DFT results

With r2SCAN, we obtain for a Ga atom (bonded to 4 O; 3.21 Å from the defect) at an O vacancy with one H 3.0 Å away (charge -1; as H on metal; the missing O was bonded to 2 Ga and 2 Zn; the metals nearest to the vacant site are Ga at 1.1 Å, Ga at 1.7 Å, Zn at 2.5 Å, Ga at 3.2 Å and Zn at 3.4 Å) in amorphous GaZnO_x (Ga/Zn = 2/1) (remark: such values missed their lab check; a learned potential made the glass; metals trap two of the electrons; includes a lasting rearrangement of the glass) a ⁷¹Ga C_Q of 14.3 MHz and an asymmetry parameter of the nuclear quadrupole interaction of 0.63.